Calculated properties

ScRhFeCd (space group F-43m) by DFT-PBEsol → bulk modulus 130 GPa
AlB₂N₃ (space group Imm2), -1.5% uniaxial deformation along [010], cell otherwise fixed by PET-OMAD-S (machine-learned potential) → energy relative to the unstrained cell 3.304 meV/atom, uniaxial stress, positive in tension -9.960 GPa
Cd₃SnTe₄ (space group R-3m), constrained to the Pb₃SnTe₄ lattice by DFT-PBEsol → density of states within about 0.2 eV of the Fermi level 0.232 states/eV per atom
ZrBiSe (space group Immm) by hybrid DFT (HSE06) → calculated band gap 0.00 eV
Ba₂LaTaO₆ (space group R-3), +1.2% isotropic strain within the (10-10) plane by hybrid DFT (HSE06) → volume 16.3 Å³ per atom
gallium niobate (space group I-4), constrained to the GaVO₄ lattice by HSE12 → calculated smallest direct gap 7.142 eV
CuHg₂GaTe₃S (space group Cm), +1.2% isotropic strain within the (001) plane by PET-OMAD-S+D3(BJ) (machine-learned potential) (remark: without LO-TO splitting) → highest zone-center phonon frequency 303 cm⁻¹
CrAlCl₆ (space group R-3) by DFT-PBEsol → volume 19.8 Å³ per atom